| Formula | Symmetry | Method | Result |
|---|---|---|---|
| monoclinic Rb2CrSnCl6 | #12 | r2SCAN+U+rVV10 | electron effective mass along [010] 3.5 m_e; effective electron mass at 10° to the c direction 7.8 m_e; mn* at 10° to the bc-plane normal 44 m_e |
| triclinic PuPS4 | #2 | r2SCAN+rVV10 | electron effective mass me* at 3° to [1−10] 3.0 m_e; electron effective mass me* at 3° to [110] 32 m_e |
| orthorhombic RbZnScSe3 | #63 | r2SCAN+rVV10 | effective mass of electrons along the crystallographic a axis 0.44 m_e; electron effective mass me* along the c direction 1.5 m_e; electron effective mass along [010] 8.6 m_e |
| Rb5N2I4 | P2/m | r2SCAN+rVV10 | electron effective mass along [010] 1.8 m_e; effective electron mass at 9° to the c direction 9.6 m_e; mn* at 9° to the bc-plane normal 45 m_e |
| monoclinic C13H24N2O | #13 | r2SCAN+rVV10 | effective electron mass at 2° to the c direction 1.7 m_e; electron effective mass along [010] 5.1 m_e; mn* at 2° to the bc-plane normal 10 m_e |
| CH7F5N6O2S | P-1 | r2SCAN+rVV10 | electron effective mass me* at 16° to [1−11] 12 m_e; electron effective mass me* at 13° to [1−1−1] 13 m_e; electron effective mass me* at 20° to [111] 17 m_e |
| FrVP2S7 | C2 | r2SCAN+rVV10 | effective mass of electrons normal to the (100) plane 4.0 m_e; electron effective mass along [010] 26 m_e; electron effective mass me* along the c direction 42 m_e |
| triclinic PoS | #1 | r2SCAN+rVV10 | electron effective mass along a direction 12° from [100] 0.31 m_e; electron effective mass m* along a direction tilted 9° from the reciprocal axis b* 0.51 m_e; effective electron mass at 11° to the c direction 1.1 m_e |
| trigonal KSnVCl6 | #149 | r2SCAN+U+rVV10 | in-plane electron effective mass m*ab 4.3 m_e; electron effective mass me* along the c direction 5.1 m_e |
| monoclinic C2H10Ce2F10N2 | #15 | r2SCAN+rVV10 | electron effective mass along [010] 39 m_e |
| Sr2FeN2 | C2/m | DFT (r2SCAN) | electron effective mass along [010] 0.76 m_e; electron effective mass me* at 16° to [101] 1.4 m_e; electron effective mass me* at 13° to [10−1] 4.0 m_e |
| CuInZrSe3 | P21/m | DFT (r2SCAN) | electron effective mass along [010] 0.38 m_e; electron effective mass along a direction 15° from [100] 1.6 m_e; me* at 15° from the ab-plane normal 8.1 m_e |
| triclinic C14H34N4O4 | #2 | r2SCAN+rVV10 | electron effective mass along a direction 7° from [100] 1.2 m_e; electron effective mass me* at 10° to [01−1] 5.1 m_e; electron effective mass me* at 22° to [1−1−1] 11 m_e |
| triclinic C9H14O4S | #2 | r2SCAN+rVV10 | electron effective mass m* along a direction tilted 3° from the reciprocal axis b* 5.3 m_e; electron effective mass along a direction 3° from [100] 20 m_e |
| C18H15NO5 | Cc | r2SCAN+rVV10 | effective electron mass at 2° to the c direction 9.1 m_e |
| rhombohedral K2Np3TiO12 | #166 | DFT (r2SCAN) | in-plane electron effective mass m*ab 2.5 m_e |
| orthorhombic HgZn2S3 | #43 | DFT (r2SCAN) | effective mass of electrons along the crystallographic a axis 0.16 m_e; electron effective mass along [010] 0.17 m_e; electron effective mass me* along the c direction 0.17 m_e |
| trigonal YInSe3 | #156 | r2SCAN+rVV10 | in-plane electron effective mass m*ab 0.20 m_e; electron effective mass me* along the c direction 0.22 m_e |
| CaCO3-IIIb | P-1 | DFT (r2SCAN) | electron effective mass along a direction 17° from [100] 2.3 m_e; me* at 15° from b 2.7 m_e; me* at 22° from the ab-plane normal 4.0 m_e |
| tetragonal LiFe(SeO3)2 | #122 | r2SCAN+U | electron effective mass me* along the c direction 12 m_e |
| wurtz-stannite Cu2CdSiSe4 | - | DFT (r2SCAN) | electron effective mass me* along the c direction 0.12 m_e; effective mass of electrons along the crystallographic a axis 0.13 m_e; electron effective mass along [010] 0.14 m_e |
| trigonal SnSb4Se7 | #164 | r2SCAN+rVV10 | in-plane electron effective mass m*ab 0.17 m_e; electron effective mass me* along the c direction 0.31 m_e |
| monoclinic Ca2AgP | #11 | DFT (r2SCAN) | me* at 2° from the ab-plane normal 0.13 m_e; electron effective mass along [010] 1.0 m_e; electron effective mass along a direction 2° from [100] 1.0 m_e |
| β-BiFeO3 | Pnma | r2SCAN+U | effective mass of electrons along the crystallographic a axis 2.0 m_e; electron effective mass along [010] 2.2 m_e; electron effective mass me* along the c direction 2.3 m_e |